First-principles data

r2SCAN on r2SCAN+rVV10 geometries run on uncovered (110) face of molybdenum, surface Mo atom (bonded to H and 10 Mo; level with the adsorbate-free surface's top heavy atom; one of 2 alike) beside reacted NiCp2 (split into C10H9Ni (on Mo) and H (on Mo)), areal coverage of 0.89 per square nanometer (remark: other products may be lower) finished: Mo Bader charge (ground state) = 0.11 e, final-state partial charge on Mo from Bader analysis, including the charge of the core hole = -0.34 e, initial-state ΔBE(Mo 3d5/2) range across like atoms (max − min) = 0.09 eV